Computed values

We ran r2SCAN meta-GGA on TaZr$_{2}$Mg (space group Pmmm, no. 47) and found that its average atomic basin volume of magnesium from Bader analysis is 11.2 Å³, its average atomic basin volume of zirconium from Bader analysis is 22.5 Å³ and its average atomic basin volume of tantalum from Bader analysis is 28.1 Å³.

When Au$_{7}$As (space group Fm$\bar{3}$m, no. 225) is calculated with r2SCAN meta-GGA, the average atomic basin volume of gold from Bader analysis is 17.9 Å³ and the average atomic basin volume of arsenic from Bader analysis is 16.6 Å³.

When RhMn$_{3}$As$_{4}$ (space group P2/m, no. 10) is calculated with r2SCAN meta-GGA, the average atomic basin volume of manganese from Bader analysis is 11.6 Å³, the average atomic basin volume of rhodium from Bader analysis is 16.4 Å³ and the average atomic basin volume of arsenic from Bader analysis is 21.8 Å³.

We ran r2SCAN+rVV10 on Tl$_{4}$CsCl$_{5}$ (space group Immm, no. 71) and found that its average atomic basin volume of cesium from Bader analysis is 37.6 Å³, its average atomic basin volume of thallium from Bader analysis is 32.9 Å³ and its average atomic basin volume of chlorine from Bader analysis is 33.7 Å³.